Simulation summary

amorphous HfO2 with 6.7 OH per nm², reaction O-H* + HfCpCl3 → O-HfCl3* + CpH (HfCpCl3 = trichloro(cyclopentadienyl)hafnium) at a full inhibitor layer of butanethiol (bound by BuSH + OH* → C4H9S* + H2O; 3.3 per nm²), less one molecule per cell,, 1.19 nm² cell, gas at 10 Pa
functional: transition-state theory on HSE06-D3(BJ)//r2SCAN+rVV10
remark: not checked against measurements; one patch of a glass that a learned potential made; with estimated vibrations
common logarithm of the forward reaction rate coefficient (per second, from the adsorbed state) at 250 °C: -3.3

Si(100)-(2×1), with one H on each dimer atom, carrying the product of Si-H* + Ru(EtCp)(dmpd) → Si-Ru(EtCp)* + Hdmpd, reaction Ru(EtCp)* + H2 → RuH* + EtCpH, 1.18 nm² cell, gas at 10 Pa
functional: transition-state theory on r2SCAN+rVV10
remark: not checked against measurements; other bonds change too; the reference surface relaxed to a lower form; the saddle may be that of another motion
log10 of the rate constant of the reverse reaction in s⁻¹ at 250 °C: 3.2

clean (100)-oriented TiN surface, reaction [C7H5O2]* + MoCl5 → Cl* + [C7H5O2]MoCl4* at a full inhibitor layer of benzoic acid (bound by PhCOOH → C7H5O2* + ½ H2; 5.6 per nm²), 1.78 nm² surface unit cell, gas-phase pressure of 10 Pa
functional: transition-state theory on rev-vdW-DF2//r2SCAN+rVV10
remark: not checked against measurements; each molecule is taken to wait as the bound ion; from a constrained structure, not a true saddle; its electronic state is in doubt; the adsorbed precursor is ionized, so this holds only at about one per cell; the final products' energy is unknown; with estimated vibrations
log10 of the net turnover frequency in s⁻¹ at 250 °C, neglecting competing reactions: -82.5
log10 of the net turnover frequency in s⁻¹ at 400 °C, neglecting competing reactions: -63.2
log10 of the net turnover frequency in s⁻¹ at 550 °C, neglecting competing reactions: -52.0

Mo (110), bare, reaction MoF6 → MoF4* + F* + F* at a full inhibitor layer of trimethoxy(propyl)silane (bound by Si(nPr)(OMe)3 → SiC5H13O2* + CH2O* + ½ H2; 2.0 per nm²), less one molecule per cell,, 1.54 nm² surface unit cell, gas-phase pressure of 10 Pa
functional: transition-state theory on r2SCAN+rVV10
remark: not checked against measurements; an upper limit; with estimated vibrations
log10 of the net turnover frequency in s⁻¹ at 250 °C, neglecting competing reactions: 4.2
log10 of the net turnover frequency in s⁻¹ at 400 °C, neglecting competing reactions: 4.1
log10 of the net turnover frequency in s⁻¹ at 550 °C, neglecting competing reactions: 4.1

amorphous SiO2 with 4.1 OH per nm², reaction O-H* + Ru(EtCp)(dmpd) → O-Ru(EtCp)* + Hdmpd (Ru(EtCp)(dmpd) = (2,4-dimethylpentadienyl)(ethylcyclopentadienyl)ruthenium) at a full inhibitor layer of (dimethylamino)trimethylsilane (bound by SiMe3(NMe2) + H* → SiC3H9* + C2H7N; 2.8 per nm²), less one molecule per cell,, 1.45 nm² cell, gas at 10 Pa
functional: transition-state theory on r2SCAN+rVV10
remark: not checked against measurements; from a constrained structure, not a true saddle; one patch of a glass that a learned potential made; the slab has a lower form; the top may be a constrained point on the way into the layer; with estimated vibrations
log10 of the net turnover frequency in s⁻¹ at 150 °C, neglecting competing reactions: -14.3
log10 of the net turnover frequency in s⁻¹ at 250 °C, neglecting competing reactions: -12.0
log10 of the net turnover frequency in s⁻¹ at 350 °C, neglecting competing reactions: -10.4

NH2/NH-terminated amorphous Si3N4 (4.3 NH2/nm², 4.3 NH/nm²), reaction N-H* + Ru(EtCp)2 → N-Ru(EtCp)* + EtCpH (Ru(EtCp)2 = bis(ethylcyclopentadienyl)ruthenium) at a full inhibitor layer of (3-aminopropyl)triethoxysilane (bound by APTES → SiC9H22NO3* + H*; 1.7 per nm²), in-plane cell area 1.16 nm²
functional: rev-vdW-DF2//r2SCAN+rVV10
remark: not checked against measurements; its edge-sharing tetrahedra may be unusually reactive; one patch of a glass that a learned potential made; the reference layer relaxed to a lower form; the slab has a lower form
energy of the adsorbed products relative to the separated reactants: 1.65 eV

bare Ru(10-10), reaction [C5H14NSi]* + Hf(NMe2)4 → NMe2* + [C5H14NSi]Hf(NMe2)3* (Hf(NMe2)4 = tetrakis(dimethylamido)hafnium) at a full inhibitor layer of (dimethylamino)trimethylsilane (bound by SiMe3(NMe2) → SiC5H14N* + ½ H2; 2.2 per nm²), 0.92 nm² cell, gas at 10 Pa
functional: transition-state theory on optB88-vdW//r2SCAN+rVV10
remark: not checked against measurements; a structure isn't fully relaxed; crowded by its periodic images; from a constrained structure, not a true saddle; its electronic state is in doubt; r2SCAN+rVV10's magnetism here may be an artefact; the final products' energy is unknown; with estimated vibrations
log10 of the net turnover frequency in s⁻¹ at 150 °C, neglecting competing reactions: -31.9
log10 of the net turnover frequency in s⁻¹ at 250 °C, neglecting competing reactions: -26.7
log10 of the net turnover frequency in s⁻¹ at 350 °C, neglecting competing reactions: -23.5

Si0.5Ge0.5(100)-(2×1), with one H on each dimer atom, reaction MoCl5 → MoCl5* (in which the surface's Si-Ge bond parts), 1.22 nm² cell
functional: optB88-vdW//r2SCAN+rVV10
remark: not checked against measurements; one random arrangement of the alloy; other bonds change too
energy of the adsorbed products relative to the separated reactants: -0.46 eV

Cu (111), bare, reaction Mn(iPr-amd)2 → C16H33MnN4* + H* (by C-H scission; Mn(iPr-amd)2 = bis(N,N'-diisopropylacetamidinato)manganese), in-plane cell area 1.48 nm²
functional: r2SCAN+rVV10
remark: not checked against measurements
ΔEr for forming the adsorbed products from the non-interacting reactants, with the surface annealed: -1.88 eV

bare W(110), reaction Ru(tmm)(CO)3 → C7H5O3Ru* + H* (by C-H scission; Ru(tmm)(CO)3 = tricarbonyl(trimethylenemethane)ruthenium) at a full inhibitor layer of pyridine (bound by pyridine → C5H4N* + ½ H2; 4.7 per nm²), 1.48 nm² cell, gas at 10 Pa
functional: transition-state theory on rev-vdW-DF2//r2SCAN+rVV10
remark: not checked against measurements; assumes that the H is carried off; from a constrained structure, not a true saddle; the inhibitors move aside, over an unknown barrier; the top may be a constrained point on the way into the layer; with estimated vibrations
log10 of the net turnover frequency in s⁻¹ at 150 °C, neglecting competing reactions: -29.4

amorphous MoO3 with 4.1 × 10¹⁴ OH/cm² (model of Mo native oxide), reaction O-H* + Ru(EtCp)2 → O-Ru(EtCp)* + EtCpH (Ru(EtCp)2 = bis(ethylcyclopentadienyl)ruthenium) at a full inhibitor layer of butanethiol (bound by BuSH + OH* → C4H9S* + H2O; 4.1 per nm²), less one molecule per cell,, in-plane cell area 1.46 nm²
functional: rev-vdW-DF2//r2SCAN+rVV10
remark: not checked against measurements; a spectator ligand has slipped on or left its metal; from a constrained structure, not a true saddle; one patch of a glass that a learned potential made
transition-state energy referenced to the reactants at infinite separation: 1.14 eV
reaction barrier from the adsorbed state: 2.03 eV
inhibitor-induced shift in transition-state energy (inhibited minus uninhibited surface, each at its best site): 1.13 eV

disordered RuO2 layer on Ru(0001), with 3.8 OH per nm² (a model of ruthenium's native oxide), carrying the product of MoCl5 → MoCl4* + Cl*, reaction MoCl4* + H2 → MoHCl3* + HCl, 1.57 nm² surface unit cell, gas-phase pressure of 10 Pa
functional: transition-state theory on optB88-vdW//r2SCAN+rVV10
remark: not checked against measurements; a lower path may exist; a structure isn't fully relaxed; its electronic state is in doubt; one patch of a glass that a learned potential made; the precursor's own reaction is doubtful
log10 of the net turnover frequency in s⁻¹ at 150 °C, neglecting competing reactions: -13.1
log10 of the net turnover frequency in s⁻¹ at 250 °C, neglecting competing reactions: -9.5
log10 of the net turnover frequency in s⁻¹ at 350 °C, neglecting competing reactions: -7.1
log10 of the net turnover frequency in s⁻¹ at 450 °C, neglecting competing reactions: -5.4

Pt (111), bare, reaction C5H7O2* + H2 → Hacac + H* at a full inhibitor layer of acetylacetone (enol) (bound by Hacac → C5H7O2* + ½ H2; 2.4 per nm²), 1.67 nm² surface unit cell, gas-phase pressure of 10 Pa
functional: transition-state theory on r2SCAN+rVV10
remark: this method missed its lab check on layers' densities and losses; the saddle may be that of another motion
activation energy for reaction out of the adsorbed state from the Arrhenius equation at 250 °C: 0.32 eV
log10 of the frequency factor for reaction of the adsorbed molecule in s⁻¹ at 250 °C: 10.5
common logarithm of the forward reaction rate coefficient (per second, from the adsorbed state) at 250 °C: 7.4
log10 of the rate constant of the reverse reaction in s⁻¹ at 250 °C: 5.8
log10 of the fraction of impinging molecules that react at 250 °C: -4.9

Ge(100)-(2×1), with one H on each dimer atom, reaction Ge-H* + SiCl4 → Ge-Cl* + SiHCl3, 1.28 nm² cell, gas at 10 Pa
functional: transition-state theory on optB88-vdW//r2SCAN+rVV10
remark: r2SCAN+rVV10 missed its lab check on sticking probabilities
log10 of the net turnover frequency in s⁻¹ at 150 °C, neglecting competing reactions: -11.1
log10 of the net turnover frequency in s⁻¹ at 250 °C, neglecting competing reactions: -8.9
log10 of the net turnover frequency in s⁻¹ at 350 °C, neglecting competing reactions: -7.4
log10 of the net turnover frequency in s⁻¹ at 450 °C, neglecting competing reactions: -6.2

amorphous Al2O3 with 7.2 OH per nm², MoCl5 adsorbed on a full inhibitor layer of benzoic acid (bound by PhCOOH + OH* → C7H5O2* + H2O; 4.5 per nm²), 1.11 nm² cell
functional: transition-state theory on optB88-vdW//r2SCAN+rVV10
remark: not checked against measurements; one patch of a glass that a learned potential made; the slab has a lower form; with estimated vibrations
log10 k_des (k_des in s⁻¹) for desorption of the intact molecule at 250 °C: 11.3
log10 k_des (k_des in s⁻¹) for desorption of the intact molecule at 400 °C: 12.5
log10 k_des (k_des in s⁻¹) for desorption of the intact molecule at 550 °C: 13.2

wurtzite CoO(0001) with 5.7 bridging OH per nm² (a model of cobalt's native oxide), bis(cyclopentadienyl)dimethylhafnium adsorbed, 1.40 nm² cell, gas at 10 Pa
functional: transition-state theory on optB88-vdW//r2SCAN+rVV10
remark: not checked against measurements; this method nearly closes the oxide's gap
log10(θ) at adsorption-desorption equilibrium for the intact molecule, 250 °C, reactions ignored: -6.1

Rh (111), bare, MoO2Cl2 adsorbed on a full inhibitor layer of aniline (bound by aniline → C6H6N* + ½ H2; 3.0 per nm²), in-plane cell area 0.99 nm²
functional: transition-state theory on optB88-vdW//r2SCAN+rVV10
remark: not checked against measurements; its electronic state is in doubt; r2SCAN+rVV10's magnetism here may be an artefact; with estimated vibrations
Arrhenius activation energy for molecular desorption (400 °C): 0.94 eV
log10 k_des (k_des in s⁻¹) for desorption of the intact molecule at 250 °C: 7.9
log10 k_des (k_des in s⁻¹) for desorption of the intact molecule at 400 °C: 10.0
log10 k_des (k_des in s⁻¹) for desorption of the intact molecule at 550 °C: 11.3

Co (0001), bare, reaction Ru(chd)(CO)3 → C9H7O3Ru* + H* (by C-H scission; Ru(chd)(CO)3 = tricarbonyl(1,3-cyclohexadiene)ruthenium), in-plane cell area 0.84 nm²
functional: rev-vdW-DF2//r2SCAN+rVV10
remark: not checked against measurements
energy of the adsorbed products relative to the separated reactants: -2.40 eV

Ta (110), bare, MoCl5 adsorbed on a full inhibitor layer of aniline (bound by aniline → C6H6N* + ½ H2; 2.4 per nm²), less one molecule per cell,, in-plane cell area 1.23 nm²
functional: rev-vdW-DF2//r2SCAN+rVV10
remark: not checked against measurements
molecular E_ads, negative for exothermic adsorption: -6.62 eV

hydroxylated monoclinic ZrO2(-111), with 4.5 bridging OH per nm², reaction O-H* + Mo(cht)(CO)3 → O-Mo(CO)3(cht·H)* (Mo(cht)(CO)3 = tricarbonyl(cycloheptatriene)molybdenum), 1.33 nm² cell
functional: HSE06-D3(BJ)//r2SCAN+rVV10
remark: r2SCAN+rVV10 missed its lab check on barriers; a lower, reacted state exists; includes a rearrangement of the surface
reaction barrier from the adsorbed state: 0.80 eV

amorphous TiO2 with 4.1 OH per nm², carrying the product of O-H* + MoO2(acac)2 → O-MoO2(acac)* + Hacac, reaction MoO2(acac)* + H2 → MoHO(OH)(acac)*, 1.46 nm² cell, gas at 10 Pa
functional: transition-state theory on ωB97M-V//r2SCAN+rVV10
remark: not checked against measurements; one patch of a glass that a learned potential made; the precursor's own reaction is doubtful; the product can fall back, so it assumes a further step that takes 1 s; with estimated vibrations
log10 of the net turnover frequency in s⁻¹ at 150 °C, neglecting competing reactions: -20.8
log10 of the net turnover frequency in s⁻¹ at 250 °C, neglecting competing reactions: -17.8
log10 of the net turnover frequency in s⁻¹ at 350 °C, neglecting competing reactions: -16.7
log10 of the net turnover frequency in s⁻¹ at 450 °C, neglecting competing reactions: -15.9

amorphous WO3 with 4.1 OH per nm² (a model of tungsten's native oxide), carrying the product of Mo(PhEt)2 → Mo(PhEt)* + PhEt, reaction Mo(PhEt)* + H2 → MoH(PhEt)* + H* (with that H on an atom that held the fragment), in-plane cell area 1.46 nm²
functional: optB88-vdW//r2SCAN+rVV10
remark: not checked against measurements; a higher saddle may lie on the way; a lower path may exist; a spin crossing wasn't calculated; one patch of a glass that a learned potential made; the precursor's own reaction is doubtful
reaction barrier from the adsorbed state: 0.97 eV
transition-state energy referenced to the reactants at infinite separation: 0.82 eV

clean (110)-oriented NiAl surface, reaction MoO2Cl2 → MoO2Cl* + Cl* at a full inhibitor layer of butanethiol (bound by BuSH → C4H9S* + ½ H2; 6.5 per nm²), in-plane cell area 0.92 nm²
functional: r2SCAN+rVV10
remark: not checked against measurements; a product has no bond to the surface, and might desorb; includes a rearrangement of the surface; the inhibitors move aside, over an unknown barrier
energy of the adsorbed products relative to the separated reactants: -0.65 eV

bare W-terminated WC(0001), reaction C4H12NSi* → CH3* + C3H9NSi* at a full inhibitor layer of (dimethylamino)trimethylsilane (bound by SiMe3(NMe2) → SiC4H12N* + CH3*; 1.1 per nm²), in-plane cell area 0.88 nm²
functional: transition-state theory on optB88-vdW//r2SCAN+rVV10
remark: r2SCAN+rVV10 missed its lab check on layers' densities and losses; faster ways of decomposing weren't searched; the product can fall back, so it assumes a further step that takes 1 s; the products may lie far above their lowest places; with estimated vibrations
log10 of the net turnover frequency in s⁻¹ at 150 °C, neglecting competing reactions: 0.9
log10 of the net turnover frequency in s⁻¹ at 250 °C, neglecting competing reactions: 0.7
log10 of the net turnover frequency in s⁻¹ at 350 °C, neglecting competing reactions: 0.5
log10 of the net turnover frequency in s⁻¹ at 450 °C, neglecting competing reactions: 0.3